First-principles data

| formula | method | heat of formation [eV/atom] | measured |
|---|---|---|---|
| cyanospinel K2Zn(CN)4 | vdW-DF-cx | -0.14 | formation enthalpy = -100 kJ/mol, or -0.09422 eV/atom (298 K) |